Calculated properties

Compound; Symmetry; System; Method; net Bader charge of the Os atom in the transition state [e]; Local magnetic moment on Os in the transition state [μ_B]; Transition-state relaxation volume [Å³]; d_min(Os-Si) at the TS [angstrom]; d_min(Os-Rh) at the TS [angstrom]
rhodium silicide (RhSi); Pnma; interstitial Os (Os(i)) diffusion, lattice parameters b < a < c; r²SCAN; -1.05; 0; 20.3; 2.26; 2.53